{"formula": "K2PtH2F2", "sg": "I4/mmm", "xc": "DFT (r2SCAN)", "net magnetization [μ_B/atom]": 0.00}
{"formula": "Li2Fe3NiSi2", "sg": "P-4m2", "xc": "DFT (r2SCAN)", "crystal density [g/cm^3]": 5.63, "atomisation energy per atom [eV atom⁻¹]": 4.06}
{"formula": "Na2PtSe2", "sg": "Cmc21", "xc": "r2SCAN+rVV10", "remark": "without LO-TO splitting", "highest-frequency Γ mode without LO–TO splitting [cm⁻¹]": 234}
{"formula": "trisodium thioantimonite (Na3SbS3)", "sg": "R3m", "xc": "DFT (r2SCAN)", "net magnetization [μ_B/atom]": 0.00}
{"formula": "Ir3Pd3Pt4H2", "sg": "Pmm2", "case": "wavelength: 633, thickness: 10", "xc": "DFT (PBEsol)", "⟨σ_abs⟩/V over the 700–1350 nm band for a small sphere in H₂O [μm² per μm³]": 1.8, "mean interband contribution to Im ε between 800 and 2500 nm": 82.4}
{"formula": "Na2ZrS3", "sg": "C2/m", "case": "temperature: 300, bands: hse06, carriers: holes, doping: 19", "xc": "AMSET (r2SCAN's bands fitted to HSE06's, with spin-orbit coupling)", "μh (AMSET, 300 K) [cm²/Vs]": 13, "AMSET hole mobility along the second-best axis at 300 K [cm²/Vs]": 16, "Fröhlich scattering fraction for holes in the impurity-free crystal at 300 K [%]": 96, "1/τ_POP (holes, pure crystal, 300 K) [per ps]": 128.8, "hole drift mobility μ computed using AMSET at a carrier density of 10¹⁹ cm⁻³ and 300 K [cm²/Vs]": 17, "σ (p = 10¹⁹ cm⁻³, 300 K, AMSET) [S/cm]": 28}
{"formula": "RbAlTiO4", "sg": "Pmm2", "xc": "DFT (r2SCAN)", "V/N [Å³/atom]": 17.1}
{"formula": "O3-NaScO2", "xc": "rev-vdW-DF2", "crystal density [g/cm^3]": 3.54}